Calculated properties

DFT-r2SCAN run on monoclinic SrN3I (P2_1/m, No. 11) finished: mean distance from the I site to its 16 nearest neighbours = 3.610 Å